Calculated properties

crystal & space group & case & experiment & functional & result \\
\hline
GeSiO$_{4}$ & Cmmm, #65 & - & - & HSE & theoretical minimum vertical band gap 5.322 eV \\
rock-salt NaF & Fm-3m & - & band gap = 11.6 eV (NaCl structure) & GW (G0W0@PBE) & theoretical minimum vertical band gap 10.56 eV \\
KAgCl2 & P-4m2 & - & - & M05-2X & theoretical minimum vertical band gap 5.349 eV \\
Cd$_{2}$SSe & P6$_{3}$mc, #186 & - & - & GW (G0W0@HSE06) & theoretical minimum vertical band gap 2.002 eV \\
Ti$_{2}$Ag$_{4}$S$_{2}$Te$_{3}$Se & P1, #1 & - & - & r²SCAN & theoretical minimum vertical band gap 0.452 eV \\
Cu$_{2}$BrI & P4$_{2}$cm, #101 & - & - & HSE06+D3(BJ) & theoretical minimum vertical band gap 3.281 eV; m$_{h}$* (harmonic average over directions) 0.721 m0 \\
GaSrH$_{5}$ & F$\bar{4}$3m, #216 & fixed BaGaH$_{5}$ cell & - & WC & theoretical minimum vertical band gap 2.586 eV \\
Cd$_{4}$SSe$_{2}$Te & P$\bar{4}$m2, #115 & - & - & PBEsol+D3 & theoretical minimum vertical band gap 0.636 eV \\
LiHSe & Amm2, #38 & - & - & PBE0 & theoretical minimum vertical band gap 3.989 eV \\
palmierite-type Nb$_{2}$Ba$_{3}$O$_{8}$ & R$\bar{3}$m, #166 & (10$\bar{1}$0) in-plane biaxial strain of -1% & - & LDA & theoretical minimum vertical band gap 4.565 eV \\
Al$_{3}$InP$_{2}$As$_{2}$ & R3m, #160 & (0001) in-plane biaxial strain of +2% & - & GGA-PBEsol & theoretical minimum vertical band gap 1.419 eV \\
YIn$_{3}$Sb$_{2}$S$_{6}$ & Cm, #8 & - & - & rMS-RPBEl & theoretical minimum vertical band gap 1.414 eV \\